First-principles data

formula	symmetry	system	theory	volume per atom [A^3/atom]
monoclinic Mg2Sn2Se3Te	Cm, no. 8	biaxially strained by -1% in the (100) plane	r2SCAN	25.5